## GeSi$_4$C (No. 44)
PET-OMat-S (machine-learned potential) results
Hill shear modulus: 64.61 GPa
Young's modulus (Voigt–Reuss–Hill average): 159.8 GPa
Voigt-Reuss-Hill Poisson ratio ν$_{VRH}$: 0.237
empirical-model Hv: 9.757 GPa
polycrystalline longitudinal sound velocity: 7.710 km/s
aggregate shear-wave velocity V$_S$: 4.527 km/s